Calculated properties

## AlCNSi(112̄0) (P3m1, trigonal), slab thickness = 7.7 Å
PBEsol results
CBM depth below vacuum: 3.3 eV

## Al₃RhSc₃Sn₂, film with its surfaces parallel to the (101̄0) planes, thickness ≈ 12 Å, indices referred to the ordered cell, Zr substituted for the outermost Sc
PBEsol results
workfunction: 3.8 eV

## AgMg₂Y₃ (P4/mmm, tetragonal), neutral silver monovacancy, supercell size: 24 atoms, reference: pure elements
PBEsol results
defect formation enthalpy ΔHf: 1.6 eV

## GaAl2As2Sb (Imm2)
EV93 results
remark: doubtful
harmonic average of the effective mass of holes over crystal directions: 0.216 m0

## YMoO3 (Pnma), (001) surface, 10.4 Å film
HSE06 results
remark: not the ground state
CBM depth below vacuum: 2.1 eV

## TlCoCl₃ (thallium cobalt trichloride) (P6₃/mmc, hexagonal), (101̄0) surface plane, slab thickness = 17.6 Å
r2SCAN results
CBM depth below vacuum: 4.5 eV

## AuCo₂Hf₂(1 0 0) (P4/mbm, tetragonal), slab thickness = 10.4 Å
HSE03 results
computed band gap: 0.0 eV

## As₃Ga₂In(1 1 0) (C222₁, orthorhombic), slab thickness = 16.5 Å
PET-OMAD-S (machine-learned potential) results
E_surf: 0.8 J/m^2

## AlB₈Nb₂Ta (P6/mmm, hexagonal), vanadium substituting for tantalum, substituted fraction x = 1/4
AM05 results
remark: doubtful: it includes the strain energy of another functional's geometry
substitution energy E_sub: -0.1 eV

## GaNiTi(101̄0) (P6̄2m, hexagonal), slab thickness = 5.8 Å
r2SCAN results
workfunction: 4.3 eV

## Fe₃RuY₂ (P6₃/mmc, hexagonal)
PBEsol results
bulk elastic modulus: 125 GPa

## InPtTi (P6̄2m, hexagonal)
LAK results
average DOS within approximately ±0.4 eV of the Fermi level: 0.448 states/eV per atom
degree of spin polarisation around EF: 25.91 %
maximum spin magnetic moment on a single atom: 0.392 μ_B

## ordered Hf₀.₅Ti₄.₅Ge₃ (P312, trigonal), neutral antisite hafnium on the titanium sublattice (site 1 of 4), supercell size: 32 atoms, reference: pure elements
SevenNet-l3i5 (machine-learned potential) results
defect formation enthalpy ΔHf: 0.0 eV

## Ge₉Si₂Sn (P4̄m2, tetragonal), neutral fluorine interstitial, supercell of 48 atoms
WC results
computed energy gap between occupied and unoccupied states: 0.000 eV

## LaGe5 (Immm), Sn substituting for Ge (10-fold site), 1 in 20
r2SCAN results
unit-cell edge length a: 4.009 Å
b-axis length: 6.356 Å
lattice parameter c: 10.14 Å
⟨d⟩ from the doped site to its 10 NNs: 3.053 Å
relative change in volume per atom: 1.679 %

## NiPt, film with its surfaces parallel to the (001) planes, ≈8-Å-thick layer
HSE06 results
remark: doubtful: the cells may be in different spin or electronic states, so their differences needn't come from the stated change
workfunction: 4.9 eV